DFT results

DFT-r2SCAN predicts that the complex formed by a Ti substitutional on Zr and a C substitutional on O in baddeleyite (ZrO2) (charge state +2, at the O site coordinated by 3 Zr at 2.05–2.16 Å) (remark: such values missed their lab check, which had only other elements) has a Zr 3d initial-state CLS (binding-energy scale, perfect-crystal reference) of one atom at a distance of 2.8 Å from the defect centre of 0.48 eV, a Zr 3d initial-state CLS (binding-energy scale, perfect-crystal reference) of one atom at a distance of 2.9 Å from the defect centre of 0.17 eV, a Zr 3d initial-state CLS (binding-energy scale, perfect-crystal reference) of one atom at a distance of 3.3 Å from the defect centre of 0.61 eV, a Zr 3d initial-state CLS (binding-energy scale, perfect-crystal reference) of one atom at a distance of 3.4 Å from the defect centre of 0.60 eV and a Zr 3d initial-state CLS (binding-energy scale, perfect-crystal reference) of one atom at a distance of 4.1 Å from the defect centre of 0.65 eV.

DFT-r2SCAN predicts that La on Zr's site next to Sr on Hf's site in HfZrO4 [Pc] (polar orthorhombic phase, Hf and Zr in alternate (001) planes, charge -1) (remark: such values missed their lab check, which had only other elements) has a Zr 3d initial-state CLS (binding-energy scale, perfect-crystal reference) of one atom at a distance of 3.4 Å from the defect centre of -0.35 eV.

DFT-r2SCAN gives the complex formed by a vacancy on the Zr sublattice and a F substitutional on O in ZrSiO4 [I4_1/amd, no. 141] (q = -1) (remark: such values missed their lab check, which had only other elements) a Zr 3d initial-state CLS (binding-energy scale, perfect-crystal reference) of one atom at a distance of 3.0 Å from the defect centre of -0.38 eV and a Zr 3d initial-state CLS (binding-energy scale, perfect-crystal reference) of one atom at a distance of 3.5 Å from the defect centre of -0.88 eV.